Within r²SCAN + SOC, K₂NiAs₂ (space group Cmcm, orthorhombic) (remark: The undoped crystal's own electrons and holes change the coefficient by 10 μV/K or more up to 10¹⁸ per cm³ at 300 K, up to 10²⁰ at 600 K and up to 10²⁰ at 900 K, and the second set's often at heavier doping and lower temperature too. Those values, of which some even have their sign reversed, hang on the gap, and on giving electrons and holes the same relaxation time. r2SCAN usually makes a gap too narrow. HSE06 gives these bands a gap of 1.41 eV) is found to have a undoped Seebeck coefficient (300 K) of -399 μV/K, a undoped Seebeck coefficient (600 K) of -212 μV/K and a undoped Seebeck coefficient (900 K) of -153 μV/K. Within r²SCAN+rVV10 and r²SCAN, Sr₂GeS₄ (space group Ama2, orthorhombic) is found to have a mean longitudinal polar phonon of 27 meV.